{"formula": "(Sb0.625Rh0.375)2Se3", "sg": "P1", "case": "random solid solution", "xc": "r2SCAN+rVV10", "remark": "The cell didn't keep the structure that is given, since its atoms moved up to 1.3 Å from their sites, so its values are those of a distorted form", "mixing energy [meV atom⁻¹]": -18.8, "interaction parameter of mixing Ω_mix [eV per shared site]": -0.200, "net spin moment ms [μB/atom]": 0.00, "crystal density [g cm⁻³]": 6.40, "volume in excess of the Vegard's law prediction [%]": -2.8}
{"formula": "Ag2BeSnS4", "sg": "I-4", "case": "Co on the Sn site, in the growth regime where the defect forms most readily", "xc": "r2SCAN with HSE06 band edges", "defect formation energy at mid-gap [eV]": 1.17}